Calculated properties

NiCu (space group Pm$\bar{3}$m, cubic)
functional: PET-OMat-S (machine-learned potential)
remark: without LO-TO splitting
highest optical phonon frequency at Γ: 264 cm-1

Si2Ge3C (space group Imm2), +1% biaxial strain in the (001) plane
functional: r2SCAN meta-GGA
softest optical mode frequency at q = 0 (negative if unstable): 108.4 cm-1

TlSiTe$_3$ (space group C2/m, monoclinic)
functional: r²SCAN+rVV10
theoretical density: 6.323 g/cm^3
avg. NN distance r$_{NN}$: 2.589 Å
unit cell dimension a: 7.171 Å
b-axis length: 12.40 Å
c-axis lattice parameter: 7.664 Å
β (conventional cell): 108.4 °

ordered In$_{0.2}$Ga$_{0.8}$P$_{0.2}$As$_{0.8}$ (space group R3m, rhombohedral), +1.5% biaxial strain in the (0001) plane
functional: DD-RSH-CAM
calculated lowest direct band-gap energy E$_{dir}$: 0.794 eV